crystal, symmetry, theory, result
powellite (CaMoO4), -, r²SCAN, conduction-band density of states effective mass 3.05 m0; lightest principal electron mass 2.49 m0; electron effective mass in the heaviest direction 5.25 m0; energy separation to the next conduction band at the CBM 0.42 eV; hole density-of-states effective mass 6.05 m0; smallest principal effective mass of holes 2.20 m0
ClHfN, R-3m, r²SCAN+D4, conduction-band density of states effective mass 3.12 m0; minimum CB to CB+1 separation ΔE_min around the CBM 1.25 eV; lightest principal electron mass 0.60 m0; energy separation to the next conduction band at the CBM 1.27 eV; hole density-of-states effective mass 1.30 m0; minimum energy spacing between the highest and second-highest valence bands near the band edge 1.40 eV
cubic Br3PbRb, Pm-3m, r²SCAN+rVV10, conduction-band density of states effective mass 0.83 m0; lightest principal electron mass 0.27 m0; electron effective mass in the heaviest direction 0.27 m0; energy separation to the next conduction band at the CBM 0.00 eV; hole density-of-states effective mass 0.16 m0; smallest principal effective mass of holes 0.17 m0
α-CsI3Pb, -, r²SCAN+rVV10, conduction-band density of states effective mass 0.73 m0; lightest principal electron mass 0.21 m0; electron effective mass in the heaviest direction 0.21 m0; energy separation to the next conduction band at the CBM 0.00 eV; hole density-of-states effective mass 0.14 m0; smallest principal effective mass of holes 0.15 m0